Simulation summary

Crystal; Space group; Theory; Result
PbCd3Zn2Se6; Cm; DFT-r2SCAN; mean distance from Cd to its 4 nearest neighbours 2.666 Å
ordered Zn₀.₂₅Cd₀.₇₅S₀.₅Se₀.₅; Cm; DFT-HSE06; "mean distance from Cd to its 4 nearest neighbours 2.594 Å; mean distance from Zn to its 4 nearest neighbours 2.454 Å"